Computed values

formula, symmetry, system, method, result
AgLiS2, Pnnm, "ε_[001] = +0.75%, uniaxial", DFT (PBEsol), E(ε) − E(0) 0.186 meV per atom; uniaxial stress σ (positive in tension) 0.494 GPa
Sn6SSe3Te2, C2/m, +2.4% (001) biaxial strain, DFT (r2SCAN), "E(ε) − E(0) 7.843 meV per atom; average in-plane normal stress (+ tensile, − compressive) 1.737 GPa"
ordered NiGe0.25Si0.75, Pm, +0.8% (001) biaxial strain, MACE-MPA-0 (machine-learned potential), "E(ε) − E(0) 1.120 meV per atom; average in-plane normal stress (+ tensile, − compressive) 1.778 GPa"
AgNiCo2, P3m1, "ε_[0001] = +0.5%, uniaxial", PET-OMat-S (machine-learned potential), E(ε) − E(0) 0.218 meV per atom; uniaxial stress σ (positive in tension) 1.094 GPa
Ba2CsPI2, P-6m2, shear strain of +3.38% between the [0001] and [11-20] directions, MACE-MPA-0 (machine-learned potential), E(ε) − E(0) 1.376 meV per atom; shearing stress 0.324 GPa
BiI3, P-3, +1.2% (0001) biaxial strain, PBE+D3(BJ), "E(ε) − E(0) 0.967 meV per atom; average in-plane normal stress (+ tensile, − compressive) 0.284 GPa"
InTe, Fm-3m, "+1% biaxial strain in the (001) plane, other dimensions held", SevenNet-0 (machine-learned potential), "E(ε) − E(0) 1.461 meV per atom; average in-plane normal stress (+ tensile, − compressive) 0.741 GPa"
GeSb2Te4, -, "sheet, +1% uniaxial strain along a shortest lattice vector", PET-OMat-S (machine-learned potential), E(ε) − E(0) 0.405 meV per atom; uniaxial membrane stress (negative in compression) 0.550 N/m